{"formula": "Cs2K2AuCl3", "sg": "P4/mmm", "xc": "r2SCAN+SOC", "remark": "doubtful", "harmonic mean of the directional hole effective masses [m_e]": 0.961}
{"formula": "TiSi4C5", "sg": "I-4, No. 82", "xc": "PET-OMAD-S+D3(BJ) (machine-learned potential)", "bulk modulus B0 [GPa]": 205}
{"formula": "CuO2F6", "sg": "P-1, No. 2", "case": "at a pressure of 1 GPa", "xc": "DFT (LDA)", "magnetic moment per atom [μB/atom]": 0.00}
{"formula": "La2ScInN", "sg": "P4/mmm, No. 123", "xc": "PET-OMat-S (machine-learned potential)", "remark": "doubtful: the cell and its end members may not have kept one structure", "alloy formation enthalpy from the Pm-3m parent compounds Sc3InN and La3InN [meV per atom]": 81.40}
{"formula": "CaCdAsH", "sg": "P63mc", "case": "+1% uniaxial strain along [11-20]", "xc": "r2SCAN+D3(BJ)", "static dielectric constant ε0": 15.3}
{"formula": "ZrIn3", "sg": "I4/mmm, No. 139", "case": "-1.2% isotropic strain within the (001) plane", "xc": "HSEsol", "mean density of states in a window of roughly ±0.2 eV centred on EF [states/eV per atom]": 0.275, "⟨vF⟩ [10⁵ m/s]": 7.982, "E_strain [meV per atom]": 4.713, "average in-plane stress (σxx + σyy)/2 (tensile > 0) [GPa]": -2.751}
{"formula": "Ba4TeSe3", "sg": "R-3m", "xc": "RS-DDH", "calculated VBM–CBM gap [eV]": 2.86}
{"formula": "Zr4Nb4Al3Ga", "sg": "Amm2", "xc": "DFT-PBEsol", "average volume per atom [Å3/atom]": 18.8}
{"formula": "Mg2Sc2Cu", "sg": "I4/mmm", "case": "-1.5% uniaxial strain along [100]", "xc": "DFT-r2SCAN", "mean density of states in a window of roughly ±0.2 eV centred on EF [states/eV per atom]": 0.665}
{"formula": "ordered Co3Si0.5Ge0.5", "sg": "Fm-3m, No. 225", "xc": "WC", "mean density of states in a window of roughly ±0.4 eV centred on EF [states/eV per atom]": 1.606, "spin polarization near EF [%]": -57.38, "maximum site-projected spin moment [μ_B]": 0.993}
{"formula": "VMnAl", "sg": "I4mm, No. 107", "xc": "DFT-HSE06", "mean density of states in a window of roughly ±0.2 eV centred on EF [states/eV per atom]": 0.614, "⟨vF⟩ [10⁵ m/s]": 3.877, "polycrystalline shear modulus in the Voigt-Reuss-Hill approximation [GPa]": 126.4, "Young's modulus E in the Hill approximation [GPa]": 311.8, "elastic modulus C11 [GPa]": 373.9, "elastic modulus C12 [GPa]": 123.6}
{"formula": "Na4SrAs2", "sg": "R-3m, No. 166", "xc": "DFT (LDA)", "ΔHf [eV per atom]": -0.66}
{"formula": "In2GaSb3", "sg": "P3m1, No. 156", "xc": "PET-OMat-S (machine-learned potential)", "bulk modulus B0 [GPa]": 38}
{"formula": "Ti3CuZn2", "sg": "P4/mmm", "xc": "DFT-HSE06", "bulk modulus B0 [GPa]": 114}
{"formula": "SnSiGe5C", "sg": "Cm, No. 8", "xc": "DFT-r2SCAN", "average volume per atom [Å3/atom]": 20.6}
{"formula": "NiCu", "sg": "Pmmn, No. 59", "xc": "DFT-HSE06", "calculated VBM–CBM gap [eV]": 0.00}
{"formula": "ordered Be2Zr0.5Ti0.5", "sg": "Immm, No. 71", "case": "+0.5% isotropic strain within the (001) plane", "xc": "DFT-PBEsol", "average volume per atom [Å3/atom]": 12.3}
{"formula": "YRh3B2", "sg": "P6/mmm, No. 191", "xc": "DFT-PBEsol", "remark": "without LO-TO splitting", "highest optical phonon frequency at Γ [cm⁻¹]": 609}
{"formula": "MgCuAl", "sg": "I4mm, No. 107", "case": "in the MgZnAl lattice", "xc": "DFT-HSE06", "calculated VBM–CBM gap [eV]": 0.00}
{"formula": "AgGa5Te8", "sg": "P-42m, No. 111", "xc": "DFT-PBEsol", "polycrystalline shear modulus in the Voigt-Reuss-Hill approximation [GPa]": 17.09, "Young's modulus E in the Hill approximation [GPa]": 43.80, "elastic modulus C11 [GPa]": 51.98, "elastic modulus C12 [GPa]": 31.93, "elastic modulus C13 [GPa]": 22.99}
{"formula": "In2Al2P3As", "sg": "Pmm2, No. 25", "xc": "DFT-HSE06", "calculated VBM–CBM gap [eV]": 1.89}
{"formula": "SrPt2Cd3", "sg": "P6/mmm", "xc": "DFT-HSE06", "bulk modulus B0 [GPa]": 79}
{"formula": "Ba4Po3Te", "sg": "Pm-3m, No. 221", "xc": "optPBE-vdW", "average volume per atom [Å3/atom]": 46.2}
{"formula": "CdLu2SiO6", "sg": "R-3", "xc": "EV93", "remark": "doubtful", "harmonic mean of the directional hole effective masses [m_e]": 2.170}